F$_{6}$K$_{2}$LaNa in I4/m
functional: HSE
calculated band gap: 8.27 eV

AlGaO$_{7}$Zn$_{4}$ in P6$_{3}$/mmc, +3% (0001) biaxial strain, out-of-plane dimension fixed
functional: HSE
calculated band gap: 2.89 eV